Simulation summary

amorphous In-Ga-Zn-O (In:Ga:Zn = 10:1:1), O atom (bonded to 3 In and 1 Zn at 1.96 to 2.24 Å), quenched structure 1, no defects | LAK on r²SCAN geometries (remark: such values missed their lab check; a learned potential made the glass) | ¹⁷O QCC (C_Q) -1.54 MHz